DFT results

formula; case; theory; remark; result
Al2O3-covered GaN(0001); "Ga atom (bonded to 3 N at 1.91 to 1.93 Å and 1 F at 1.91 Å; bonded to the added F; 1.1 Å into the GaN from the interface at the Ga face (0001) of GaN) at an O vacancy with added 2 F (charge 0; 0.7 Å into the amorphous Al2O3 from the interface at the Ga face (0001) of GaN) in a stack"; PBEsol ΔSCF on HSE06 geometries; "atoms' shifts narrowly missed their lab check; one small model of the interface; the glass has partly ordered"; "Ga 2p binding energy minus its average over interior sites of the GaN without the defect 0.48 eV; initial-state (IS) core-level shift ΔE_IS of Ga 2p, with the mean binding energy inside the defect-free GaN taken as zero 0.15 eV; screening contribution to the Ga 2p core-level shift, referenced to the average inside the GaN without the defect 0.33 eV"
Si_Mo substitution at the coincidence-site-lattice interface between tetragonal MoSi2(110) and β-Si3N4(0001); one antisite atom per 0.53 nm², matched at 3:1 surface cells, rotated by 29.9°, Si3N4 strained by 3.1% and 2.8%; DFT (r2SCAN); "not checked against measurements; an idealized interface, with no sites tried inside the Si3N4; the two sides sheared, so it depends on the coverage; the fracture surfaces are metastable"; free-surface segregation energy of an antisite atom from a substitutional site in bulk MoSi2 to the MoSi2 fracture surface (negative if bound) -4.07 eV